[DFT (LDA)] W₃ReO₁₂ (tungsten rhenium oxide) (No. 107): DOS within ~0.4 eV of E_F = 0.124 states/eV per atom
[DFT-r2SCAN] Au₈Zn₂Al intermetallic (No. 12), biaxially strained by -2% in the (100) plane: DOS within ~0.4 eV of E_F = 0.255 states/eV per atom, strain energy E_s = 4.629 meV atom⁻¹, average in-plane stress (σ_xx + σ_yy)/2 (tensile > 0) = -1.778 GPa
[DFT-PBEsol] Cd₂SnGeP₃As (No. 6): DOS within ~0.4 eV of E_F = 0.184 states/eV per atom, E − E(P1 ordering) = 72.60 meV atom⁻¹
[PBEsol+SOC] LaPd₃ intermetallic (No. 194): DOS within ~0.4 eV of E_F = 0.472 states/eV per atom
[DFT-PBEsol] Hf3Cr2In3 (Immm), spins alternating (110) planes: DOS within ~0.4 eV of E_F = 0.969 states/eV per atom, max. atomic spin moment m_s = 1.922 μ_B, ΔE vs. ferromagnetic start = 31.81 meV per Cr atom
[MS2] Sn₃CuNi₂ intermetallic (No. 167): DOS within ~0.4 eV of E_F = 0.466 states/eV per atom
[HSEsol] Hf₃SnS₅Te₃ (No. 156): DOS within ~0.4 eV of E_F = 0.171 states/eV per atom
[DFT-PBEsol] tetragonal Mo₅Si₃ (No. 140), under uniaxial strain of +1.5% in the [110] direction: DOS within ~0.4 eV of E_F = 0.653 states/eV per atom, strain energy E_s = 3.499 meV atom⁻¹, stress along the uniaxial loading direction (positive for tension) = 5.355 GPa